First-principles data

Compound, Symmetry, Case, experimental value, Theory, Remark, Result
GeSiO4, P63mc, at 5 GPa, -, GGA-PBEsol, -, V/N 18.7 Å^3/atom
TiZr2Ta5Si4, Cmm2, -2% uniaxial strain along [010], -, r²SCAN, -, length of lattice vector a 5.137 Å; lattice parameter b 8.775 Å; cell parameter along the c axis 8.788 Å; density ρ 10.46 g/cc; average nearest-neighbor distance ⟨dNN⟩ 2.627 Å; distance from silicon to the closest atom in its first coordination shell 2.569 Å
Li2TlAl, Fm-3m, -, -, PET-MAD-S 1.6 (machine-learned potential), -, frequency of the lowest Γ-point optical mode (negative values denote imaginary frequencies) 126.8 cm^-1
zinc-blende gallium nitride, -, +0.8% uniaxial strain along [001], "unstrained GaN (zincblende, F-43m): band gap 3.3 eV (low temperature)", HSE, -, calculated Eg^dir 2.754 eV
KSrCO3F, P-6m2, -, -, GGA-PBE, doubtful, direction-averaged hole mass mh (harmonic mean) 1.958 m_0
Pb3HfZrTiO9, P3m1, +2% biaxial strain in the (0001) plane, -, revPBE, -, electron band mass 0.50 m_0
Cd3MnO4, Pm-3m, -, -, GGA-PBEsol, -, largest on-site spin moment 4.396 Bohr magnetons
HfSiC2, P3m1, -, -, GGA-PBEsol, -, V/N 12.9 Å^3/atom
GeSi5C6, P3m1, on the lattice of SnSi5C6, -, GGA-PBE, -, calculated Eg^dir 2.513 eV
Sr2Zn4TlIn, R-3m, -, -, PBE+D3, -, density of states within about 0.2 eV of the Fermi energy 0.372 states/eV per atom; G_VRH 14.32 GPa; Hill Young's modulus EH 37.86 GPa; C11 54.28 GPa; C12 25.05 GPa; C13 26.31 GPa
WMoN2, Pmm2, -1% uniaxial strain along [100], -, GGA-PBEsol, -, V/N 9.9 Å^3/atom
AgIrCo2, P4/mmm, -, -, GGA-PBEsol, -, total magnetic moment per atom 1.13 μ_B/atom